DFT results

formula & symmetry & case & functional & remark & result & expt. \\
\hline
Rb2LiAsS4 & I-42m & - & r2SCAN+rVV10 & - & net magnetic moment μ 0.00 μB/atom & - \\
K2PtF4 & I4/mmm & treated as non-magnetic & r2SCAN & - & enthalpy of formation -2.32 eV/atom & - \\
Y2FeO5 & C2 & - & r2SCAN+U & - & ρ 5.08 g/cm^3; ΔE vs. competing phases 50 meV per atom & - \\
CdFe2CrO6 & P1 & - & r2SCAN+U & - & enthalpy of formation -1.69 eV/atom & - \\
RbCuTe & P63/mmc & - & HSE06 & - & computed electronic band gap 1.59 eV & - \\
LaZnPO & P4/nmm & - & r2SCAN & - & ρ 5.75 g/cm^3; ΔE vs. competing phases -115 meV per atom; crystal binding energy relative to isolated atoms 5.00 eV/atom & - \\
NiF3 (nickel trifluoride) & P2_12_12_1 & - & r2SCAN+U & - & largest local moment 1.03 μ_B; magnetisation μ_0M 0.29 T; FM stabilisation energy against the most favourable competing order 20 meV per magnetic atom & - \\
NiRhAs & P4/nmm & - & r2SCAN & - & ρ 10.01 g/cm^3; ΔE vs. competing phases -42 meV per atom; crystal binding energy relative to isolated atoms 4.75 eV/atom; density of states at the Fermi level 0.14 per eV per atom & density = 10.09 g/cm³ (zaccariniite, Cu2Sb type, synthetic, directly measured) \\
TiSiO4 (titanium orthosilicate) & I-4 & - & HSE06 & - & computed electronic band gap 5.92 eV & - \\
antiperovskite Fe3SnC & Pm-3m & - & r2SCAN & - & atomic volume 12.1 Å³ per atom & - \\
perovskite KTO & - & - & an optimally tuned hybrid (PBE-based) & - & tuned fraction of short-range exact exchange 24.2 %; Wannier spread Ω of the orbital used for tuning 1.21 Å² & - \\
CuV2O6 (copper metavanadate) & P4/mmm & - & r2SCAN & the magnetic order is undecided & net magnetic moment μ 0.11 μB/atom & - \\